Calculated properties

Q: What does HSE give for the Mg–As complex (Mg<sub>Ga</sub>–As<sub>N</sub>) in GaN (charge 0, spin 1/2, about C3v symmetry, nucleus: N with 4 Ga at 1.94 to 1.96 Å, 3.32 Å from the atom with the most spin, mean of 3 alike)?
A: The ¹⁴N principal hyperfine coupling constant (smallest in magnitude) is 3.61 MHz, the ¹⁴N HFC principal value A<sub>ii</sub> (second largest in magnitude) is 3.67 MHz, the ¹⁴N hyperfine A-tensor eigenvalue with the largest absolute value is 10.9 MHz and the core-polarization contribution to the ¹⁴N isotropic hyperfine coupling constant is -2.35 MHz.

Task: estimate the HSE result for Cr on Al's site in wurtzite AlN (space group P63mc) (charge +1, spin 1, about C3v symmetry, nucleus: N with 1 Cr at 1.89 Å and 3 Al at 1.93 Å, 1.89 Å from the atom with the most spin).
Answer: ¹⁴N principal hyperfine coupling constant (smallest in magnitude) -2.60 MHz, ¹⁴N HFC principal value A<sub>ii</sub> (second largest in magnitude) -2.60 MHz, ¹⁴N hyperfine A-tensor eigenvalue with the largest absolute value -6.21 MHz and core-polarization contribution to the ¹⁴N isotropic hyperfine coupling constant 0.48 MHz

Q: What does HSE give for the vacancy–C complex (V<sub>N</sub>–C<sub>B</sub>) in h-BN (space group P6<sub>3</sub>/mmc) (at the measured lattice, charge +1, spin 1/2, about C2v symmetry, nucleus: N with 1 C at 1.32 Å and 2 B at 1.48 to 1.50 Å, 1.32 Å from the atom with the most spin, mean of 2 alike)?
A: The ¹⁴N principal hyperfine coupling constant (smallest in magnitude) is 6.73 MHz, the ¹⁴N HFC principal value A<sub>ii</sub> (second largest in magnitude) is 10.1 MHz, the ¹⁴N hyperfine A-tensor eigenvalue with the largest absolute value is 17.8 MHz and the core-polarization contribution to the ¹⁴N isotropic hyperfine coupling constant is -0.62 MHz.

Task: estimate the HSE result for the N–Al complex (N<sub>O</sub>–Al<sub>Hf</sub>) in ferroelectric orthorhombic HfO<sub>2</sub> (charge -1, spin 1/2, on the O site with 3 Hf at a mean 2.10 Å, about C1 symmetry, nucleus: N with 1 Al at 1.97 Å and 2 Hf at 2.22 to 2.23 Å, part of the defect and with the most spin) (remark: the electron may be partly the host's own).
Answer: ¹⁴N principal hyperfine coupling constant (smallest in magnitude) -15.0 MHz, ¹⁴N HFC principal value A<sub>ii</sub> (second largest in magnitude) -15.6 MHz, ¹⁴N hyperfine A-tensor eigenvalue with the largest absolute value 98.5 MHz and core-polarization contribution to the ¹⁴N isotropic hyperfine coupling constant -38.5 MHz

Task: estimate the HSE result for Co on the Si site (Co<sub>Si</sub>) in sinoite (Si<sub>2</sub>N<sub>2</sub>O) (charge -1, spin 2, about C1 symmetry, nucleus: N with 2 Si at 1.68 Å and 1 Co at 1.88 Å, 1.88 Å from the atom with the most spin).
Answer: ¹⁴N principal hyperfine coupling constant (smallest in magnitude) 4.59 MHz, ¹⁴N HFC principal value A<sub>ii</sub> (second largest in magnitude) 8.44 MHz, ¹⁴N hyperfine A-tensor eigenvalue with the largest absolute value 9.54 MHz and core-polarization contribution to the ¹⁴N isotropic hyperfine coupling constant -2.35 MHz

Task: estimate the HSE result for N on O's site next to Sn on Ga's site in β-Ga2O3 (space group C2/m) (charge +1, spin 1/2, on the Ga site with 6 O at a mean 2.00 Å and the O site with 3 Ga at a mean 1.87 Å, about Cs symmetry, nucleus: N with 2 Ga at 1.89 Å and 1 Sn at 2.05 Å, part of the defect and with the most spin).
Answer: ¹⁴N principal hyperfine coupling constant (smallest in magnitude) -6.64 MHz, ¹⁴N HFC principal value A<sub>ii</sub> (second largest in magnitude) -7.17 MHz, ¹⁴N hyperfine A-tensor eigenvalue with the largest absolute value 117 MHz and core-polarization contribution to the ¹⁴N isotropic hyperfine coupling constant -41.8 MHz